## Nb2W5 (R-3m)
DFT-PBEsol results
bulk modulus B0: 280 GPa